DFT results

## KNaMg2Si4O10F2 (C2/m)
r2SCAN results
κL along the highest-κ direction at 300 K (r2SCAN, BTE): 11.50 W/(m·K)

## scheelite YLF
r2SCAN results
B0: 87 GPa
experiment: bulk modulus 81 GPa

## tetragonal La₅RuTe₄ (#87)
HSE06 results
highest magnetic moment on any atom: 0.04 μB
μ0M: 0.02 T

## Li2BaPbO4 (I-42m)
a fit to the RPA's screening (on r2SCAN's bands) results
inverse range of the dielectric screening: 1.30 Å⁻¹

## laitakarite (Bi₄Se₃)
r2SCAN+rVV10 results
B0: 38 GPa

## tetragonal Al₂BiP (#122)
Boltzmann equation in r2SCAN+rVV10 results
Wigner coherence term as a fraction of the total lattice thermal conductivity at 300 K (r2SCAN, Boltzmann transport): 0.43 %
κL,max/κL,min at 300 K (r2SCAN, BTE): 1.18
lowest principal lattice thermal conductivity at 300 K from the phonon Boltzmann equation with r2SCAN force constants: 20.39 W/(m·K)
mean relative phonon linewidth at 300 K (BTE, r2SCAN): 0.55 %
average lattice thermal conductivity at 300 K (r2SCAN+rVV10): 22.9 W/(m·K)

## rhombohedral Ag₂Br₃ (#167)
r2SCAN+rVV10 results
net magnetic moment μ: 0.00 μ_B/atom

## MoF3 (R-3c)
HSE06 results
calculated min. direct gap: 4.11 eV

## Cs2P2S6 (Immm)
r2SCAN results
volume: 31.6 Å³/atom

## orthorhombic BaSi₂B₂O₈ (#62)
HSE06 results
calculated min. direct gap: 7.55 eV
calculated fundamental gap including spin–orbit effects: 7.53 eV

## tetragonal CuCd₂GaTe₄ (#121)
AMSET without the carriers' screening of phonons (r2SCAN's bands fitted to HSE06's, with spin-orbit coupling) results
fraction of hole scattering due to polar phonons in the pure crystal at 600 K: 94 %
AMSET p-type PF_best/PF_worst at 600 K and the optimal doping for the best axis: 1.0
p-type PF_max (AMSET, best axis, 600 K): 16.6 μW/(cm K²)
σ (p = 10¹⁹ cm⁻³, 600 K, AMSET): 52 S/cm
AMSET carrier mobility at a p-type doping level of 10¹⁹ cm⁻³ and T = 600 K: 33 cm2/V·s

## trigonal Li₂Ca₃Zn₂P₄ (#164)
HSE06 results
calculated min. direct gap: 1.56 eV

## corundum-type Mg₄Nb₂O₉
Boltzmann equation in the hybrid HSE06 results
HSE06 BTE fraction of phonon thermal conductivity arising from intermode tunneling at 300 K: 9.35 %
max-to-min anisotropy ratio of the phonon thermal conductivity at 300 K from HSE06 BTE calculations: 1.07
lattice thermal conductivity along the least conductive direction at 300 K (BTE, HSE06): 6.95 W/(m·K)
mean frequency-normalised phonon linewidth at 300 K from HSE06 Boltzmann transport: 1.85 %
average lattice thermal conductivity at 300 K from the Boltzmann transport equation (HSE06): 7.13 W/(m·K)
directionally averaged HSE06 κL at 300 K with 20 nm grains: 3.01 W/(m·K)

## monoclinic LiGaGe₂Se₆ (#9), (110) surface
r2SCAN results
surface energy per unit area: 0.23 J m-2

## spinel MnSc₂S₄
r2SCAN results
remark: without scattering by spins
κL along a at 300 K (BTE, r2SCAN): 8.96 W/(m·K)
κL along b at 300 K (r2SCAN, phonon BTE): 8.96 W/(m·K)
lattice thermal conductivity κL in the c direction at 300 K from the phonon BTE with the r2SCAN functional: 8.96 W/(m·K)
average LTC at 300 K excluding isotope scattering, from r2SCAN Boltzmann transport calculations: 8.99 W/(m·K)
κL along the highest-κ direction at 300 K (r2SCAN, BTE): 8.96 W/(m·K)

## cubic ScMo (#221)
r2SCAN results
highest magnetic moment on any atom: 1.36 μB
μ0M: 0.00 T
modulus of the electron spin polarization P(EF): 0.00 %
min(E_non-FM) − EFM: -16 meV per magnetic atom